DFT results

| compound | symmetry | system | method | result |
|---|---|---|---|---|
| 1T-HfTe2 | P-3m1 | Al substituting for Hf, 1 in 9 | r²SCAN | density of states within about 0.4 eV of the Fermi level 0.195 states/eV per atom |
| YNiGa2 | Cmcm | (001) surface, 9.9 Å film | PET-OMat-S (machine-learned potential) | surface energy 1.4 J/m² |